SrCa2Zr6N9 in C2/m was studied in r²SCAN, where its magnetic moment equals 0.0 μB/atom.
monoclinic Lu4Zr3O10SCl2 in Pm was studied in r2SCAN+rVV10, where its magnetic moment equals 0.0 μB/atom.
monoclinic Tl11AgSr12Br24Cl12 in Cm was studied in r2SCAN+rVV10, where its magnetic moment equals 0.0 μB/atom.
trigonal Ni9GeIr4Te25 in P3 was studied in r²SCAN, where its magnetic moment equals 0.0 μB/atom.
trigonal KBa3Si5B7O24 in P3 was studied in r²SCAN, where its magnetic moment equals 0.0 μB/atom.
Within r²SCAN, rhombohedral Ta36InSi17C18 in R3m is found to have a magnetic moment of 0.0 μB/atom.
Within r2SCAN+rVV10, trigonal Li2SrS2 in P-3m1 is found to have a magnetic moment of 0.0 μB/atom.
monoclinic Th3As5S in P21/c was studied in r²SCAN, where its magnetic moment equals 0.0 μB/atom.
Within r²SCAN, ZrZnAsN in Pmmn is found to have a magnetic moment of 0.0 μB/atom.
Within r²SCAN, cubic Sc3Ni6Al2 in Im-3m is found to have a magnetic moment of 0.0 μB/atom.
monoclinic Ba2Nb2O5N in Pm was studied in r²SCAN, where its magnetic moment equals 0.0 μB/atom.
hexagonal La3CuSnS7 in P63 was studied in r²SCAN, where its magnetic moment equals 0.0 μB/atom.
Within r²SCAN, Ta26C27 in R-3m is found to have a magnetic moment of 0.0 μB/atom.
Within r2SCAN+rVV10, In3SeS4 in Cm is found to have a magnetic moment of 0.0 μB/atom.
Within HSEsol, triclinic Sr7HgSc16Se32 in P1 is found to have a magnetic moment of 0.0 μB/atom.
Within GGA-PBEsol, hexagonal Zr3V2Si3C in P63/mcm is found to have a magnetic moment of 0.0 μB/atom.